Simulation summary

- β-SiC, Ta_C, charge +1, Ta relaxed off the site: PBEsol (partly with r²SCAN force constants) + T-matrix (remark: not checked against measurements; the defect's scattering is probably a little low; a weak resonance can come from the cell's size; from a small supercell, whose images affect the defect strongly) resonance frequency for phonon scattering 3.4 THz
- α-BeO, Mg_Be, neutral: PBEsol (partly with r²SCAN force constants) + T-matrix (remark: not checked against measurements) resonance frequency for phonon scattering 6.3 THz
- wurtzite AlN [P6_3mc, hexagonal], Br_N, charge +2: PBEsol (partly with r²SCAN force constants) + T-matrix (remark: not checked against measurements; the defect's scattering is probably a little low; a weak resonance can come from the cell's size) resonance frequency for phonon scattering 3.9 THz
- cubic C [Fd-3m, cubic], Ca_C, charge -2: PBEsol (partly with r²SCAN force constants) + T-matrix (remark: not checked against measurements; from a small supercell, whose images affect the defect strongly) resonance frequency for phonon scattering 3.9 THz